DFT results

initially bare m-WO₃(001) after adsorption of 3.7 HF/nm², in-plane supercell area: 1.08 nm2 by r²SCAN+rVV10 (remark: from a provisional projection) => mean H-O ICOHP (added H bonded to 1 O) -9.16 eV, mean H-O bond order ICOBI (added H bonded to 1 O) 0.74